First-principles data

| formula | system | theory | remark | result |
|---|---|---|---|---|
| a-InGaZnO (In:Ga:Zn = 3:2:1) | O atom (bonded to 1 In and 2 Ga at 1.86 to 2.26 Å), defect-free, quenched sample 7 | r2SCAN meta-GGA | such values missed their lab check; a learned potential made the glass | ¹⁷O quadrupolar coupling constant C_Q 4.35 MHz; η (EFG) 0.38 |
| amorphous In-Ga-Zn oxide (In:Ga:Zn = 10:1:1) | O atom (bonded to 3 In at 2.05 to 2.12 Å), defect-free, quenched sample 6 | r2SCAN meta-GGA | such values missed their lab check; a learned potential made the glass | ¹⁷O quadrupolar coupling constant C_Q 4.42 MHz; η (EFG) 0.69 |
| melt-quenched amorphous InGaZnO$_{4}$ (quench rate 3 K/ps) | O atom (bonded to 1 In and 2 Ga; 2.91 Å from the defect) at an O vacancy holding one H (charge +1; as H on metal; the missing O was bonded to 1 In, 1 Ga and 1 Zn; nearest metals Ga at 1.9 Å, Zn at 1.9 Å, In at 2.2 Å, Ga at 3.5 Å and Ga at 3.5 Å) | HSE06 on r²SCAN geometries | such values missed their lab check; a learned potential made the glass | ¹⁷O quadrupolar coupling constant C_Q 5.67 MHz |
| amorphous Ga-Zn oxide (Ga:Zn = 5:1) | O atom (bonded to 3 Ga; 2.97 Å from the defect) at interstitial H (charge -1; as H on metal; nearest metals Ga at 1.5 Å, Zn at 2.2 Å, Ga at 2.7 Å, Ga at 3.0 Å and Ga at 3.3 Å) | LAK on r²SCAN geometries | such values missed their lab check; a learned potential made the glass; usually not the lowest form at this charge; includes a lasting rearrangement of the glass | ¹⁷O quadrupolar coupling constant C_Q 3.81 MHz |
| amorphous oxide of In and Ga in the atomic ratio 2:1 | O atom (bonded to 3 In and 1 Ga; 2.82 Å from the defect) at interstitial H (charge -1; as H on metal; nearest metals In at 1.9 Å, In at 1.9 Å, Ga at 2.6 Å, In at 3.2 Å and Ga at 3.3 Å) | r2SCAN meta-GGA | such values missed their lab check; a learned potential made the glass; usually not the lowest form at this charge; includes a lasting rearrangement of the glass | ¹⁷O quadrupolar coupling constant C_Q 3.04 MHz; η (EFG) 0.34 |
| amorphous oxide of In and Ga in the atomic ratio 1:5 | O atom (bonded to 1 In and 3 Ga at 1.83 to 2.62 Å), defect-free, quenched sample 5 | HSE06 on r²SCAN geometries | such values missed their lab check; a learned potential made the glass | ¹⁷O quadrupolar coupling constant C_Q 4.13 MHz |
| a-InGaZnO (In:Ga:Zn = 1:2:1) | O atom (bonded to 1 Ga and 3 Zn; to 1 Ga and 2 Zn without the defect; 2.75 Å from the defect) at interstitial H (charge -1; as H on metal; nearest metals Zn at 1.6 Å, Ga at 1.8 Å, Ga at 2.6 Å, Ga at 3.2 Å and In at 3.2 Å) | LAK on r²SCAN geometries | such values missed their lab check; a learned potential made the glass; usually not the lowest form at this charge; includes a lasting rearrangement of the glass | ¹⁷O quadrupolar coupling constant C_Q -3.32 MHz |
| a-InGaZnO (In:Ga:Zn = 1:3:6) | O atom (bonded to 1 Ga and 2 Zn; 3.03 Å from the defect) at an O vacancy (charge 0; the missing O was bonded to 4 Zn; nearest metals Zn at 1.6 Å, Zn at 1.8 Å, Zn at 1.9 Å, Zn at 2.6 Å and Ga at 3.5 Å) | r2SCAN meta-GGA | such values missed their lab check; a learned potential made the glass | ¹⁷O quadrupolar coupling constant C_Q 4.63 MHz; η (EFG) 0.02 |
| amorphous oxide of In and Ga in the atomic ratio 1:1 | O atom (bonded to 3 In at 2.01 to 2.22 Å), defect-free, quenched sample 7 | HSE06 on r²SCAN geometries | such values missed their lab check; a learned potential made the glass | ¹⁷O quadrupolar coupling constant C_Q 4.37 MHz |
| amorphous Ga$_{2}$O$_{3}$ | O atom (bonded to 3 Ga; 3.25 Å from the defect) at interstitial H (charge +1; as a hydroxyl; nearest metals Ga at 2.3 Å, Ga at 2.4 Å, Ga at 2.4 Å, Ga at 2.5 Å and Ga at 2.9 Å) | r2SCAN meta-GGA | such values missed their lab check; a learned potential made the glass | ¹⁷O quadrupolar coupling constant C_Q 4.73 MHz; η (EFG) 0.23 |
| amorphous oxide of Ga and Zn in the atomic ratio 1:5 | O atom (bonded to 1 Ga and 3 Zn at 1.85 to 2.22 Å), defect-free, quenched sample 3 | r2SCAN meta-GGA | such values missed their lab check; a learned potential made the glass | ¹⁷O quadrupolar coupling constant C_Q 2.67 MHz; η (EFG) 0.06 |
| amorphous In-Ga oxide (In:Ga = 1:2) | O atom (bonded to 3 Ga; 3.82 Å from the defect) at interstitial H (charge +1; as a hydroxyl; nearest metals Ga at 2.4 Å, Ga at 2.4 Å, Ga at 3.0 Å, Ga at 3.1 Å and In at 3.4 Å) | r2SCAN meta-GGA | such values missed their lab check; a learned potential made the glass | ¹⁷O quadrupolar coupling constant C_Q 6.04 MHz; η (EFG) 0.34 |
| a-InGaZnO (In:Ga:Zn = 2:1:2) | O atom (bonded to 2 In, 1 Ga and 1 Zn; 3.69 Å from the defect) at interstitial H (charge -1; as a hydroxyl; nearest metals Zn at 2.6 Å, In at 2.6 Å, In at 2.9 Å, In at 2.9 Å and In at 3.0 Å) | LAK on r²SCAN geometries | such values missed their lab check; a learned potential made the glass; it may ionize in a larger cell; metals trap two of the electrons, and in HSE06 such forms are almost never as stable as charge +1 | ¹⁷O quadrupolar coupling constant C_Q 1.21 MHz |
| amorphous In-Zn oxide (In:Zn = 1:2) | O atom (bonded to 3 In and 1 Zn; 3.70 Å from the defect) at interstitial H (charge +1; as a hydroxyl; nearest metals Zn at 2.4 Å, Zn at 2.5 Å, Zn at 2.6 Å, Zn at 2.7 Å and In at 2.7 Å) | LAK on r²SCAN geometries | such values missed their lab check; a learned potential made the glass | ¹⁷O quadrupolar coupling constant C_Q -0.58 MHz |
| a-InGaZnO (In:Ga:Zn = 5:1:6) | O atom (bonded to 4 Zn; 3.25 Å from the defect) at an O vacancy with one H 2.6 Å away (charge -1; as H on metal; the missing O was bonded to 2 In and 2 Zn; the metals nearest to the vacant site are In at 1.6 Å, In at 1.9 Å, Zn at 2.6 Å, Zn at 2.7 Å and Zn at 2.9 Å) | HSE06 on r²SCAN geometries | such values missed their lab check; a learned potential made the glass; it may ionize in a larger cell; metals trap two of the electrons, and in HSE06 such forms are almost never as stable as charge +1 | ¹⁷O quadrupolar coupling constant C_Q 2.12 MHz |
| amorphous oxide of Ga and Zn in the atomic ratio 1:2 | O atom (bonded to 4 Zn; 2.79 Å from the defect) at an O vacancy (charge +2; the missing O was bonded to 1 Ga and 3 Zn; nearest metals Ga at 2.1 Å, Zn at 2.3 Å, Zn at 2.4 Å, Zn at 2.5 Å and Zn at 3.2 Å) | LAK on r²SCAN geometries | such values missed their lab check; a learned potential made the glass | ¹⁷O quadrupolar coupling constant C_Q -1.78 MHz |